Computed values

anticotunnite Mg2Si, Si-site Ga, sublattice concentration 1/16 | MS-PBEl (remark: doubtful: it includes the strain energy of another functional's geometry) | energy of substitution: 0.18 eV
Co4PtNi in Pmm2, orthorhombic, (110) slab, d_slab = 4.1 Å | HSE06 | net spin moment: 1.60 μ_B/atom
rhombohedral LaAlO3 in R-3c, rhombohedral, Al-site Zn, sublattice concentration 1/14 | PBEsol | energy of substitution: 6.44 eV
NiTeO4 in Imma, orthorhombic | HSE06 (remark: not the ground state) | lattice parameter along the a axis: 6.046 Å | lattice parameter b: 6.046 Å | unit cell dimension c: 8.631 Å | ρ_calc: 5.270 g/cm³ | avg. NN distance r_NN: 1.941 Å | smallest interatomic separation: 1.864 Å